DFT results

transition-state theory on rev-vdW-DF2//r²SCAN+rVV10 (no better than guessing on published processes) gives the initial uptake of Mo(CO)6 after the inhibitor iodoethane (100 Pa; a full layer wherever it stays) on clean W(110) vs. a-Si$_{3}$N$_{4}$ bearing 4.3 NH$_{2}$/nm² and 4.3 NH/nm² (precursor gas at 10 Pa) (remark: this method missed its lab check on sticking probabilities; first steps on ideal surfaces, not a film's selectivity; one patch of a glass that a learned potential made; the limits are for a further step that takes 1 s or no time; the slab has a lower form; this approach missed its lab check on selectivity; uptake on W(110) is rough) a lower limit of log10 of the uptake rate on W(110) over that on Si3N4 (350 °C) of -1.3 and a upper limit of log10 of the uptake rate on W(110) over that on Si3N4 (350 °C) of 1.1.